Formula & Space group & System & Method & Remark & Result \\
\hline
sodium yttrium diphosphate & P2$_1$, no. 4 & - & r2SCAN meta-GGA & - & atomic volume 14 Å^3/atom \\
Zn$_2$SnSiP$_4$ & I$\bar{4}$, no. 82 & point defect Li$_{\mathrm{Zn}}$ & a hydrogen-like model (on r2SCAN's band mass) & a hydrogen-like estimate & deepest defect energy level (above the VBM or below the CBM, whichever is closer) 0.04 eV; dopant acceptor ionization energy E$_A$ − E$_V$ 0.04 eV \\
BaGa$_2$I$_6$ & R3, no. 146 & - & r2SCAN+rVV10 & - & density 4.41 g cm⁻³; E$_{compound}$ − E$_{competing}$ phases 5 meV per atom; atomization energy per atom 2.92 eV per atom \\
PbMg$_{12}$Cd$_3$Te$_{16}$ & I$\bar{4}$3m, no. 217 & (100) surface plane & r2SCAN meta-GGA & - & specific surface energy 0.6 J/m² \\